| compound | space group | system | method | remark | largest spin moment on one atom [μB] |
|---|---|---|---|---|---|
| As1 Gd1 O1 Zn1 | P4/nmm, No. 129 | - | r2SCAN | - | 6.916 |
| Al2 Cr1 Ir2 Mg1 Ti2 | P-4m2, No. 115 | point defect Au_Ir (14-fold site), 1 out of 8 | r2SCAN | - | 3.130 |
| Ge1 O8 Zr3 | I-42m, No. 121 | point defect Re_Ge, 1 out of 4 | PBEsol | doubtful: differences from other cells or methods may come from unequal k-meshes, smearings or other settings | 0.501 |
| Cr1 F7 Na2 Ni1 | Imma, No. 74 | - | LDA+U | - | 2.446 |